First-principles data

Q: What does GGA-PBEsol give for Mn at the hcp Ru Σ13 (31-40)[0001] symmetric tilt boundary (one solute per 0.83 nm² of boundary area) (remark: only its sign in r2SCAN was checked against measurements)?
A: The solute-induced change in the work of separation per solute atom in the Rice-Wang model, lowest-energy site on either fracture surface (negative = embrittling) is -0.60 eV.

Task: estimate the GGA-PBEsol result for Cr at the Σ5 (210)[001] symmetric tilt grain boundary in bcc Mo (one solute atom per 0.89 nm²) (remark: only its sign in r2SCAN was checked against measurements; the fracture surfaces are metastable).
Answer: Rice-Wang strengthening energy per solute atom (positive = strengthening, negative = embrittling), solute left at its as-cleaved site 0.39 eV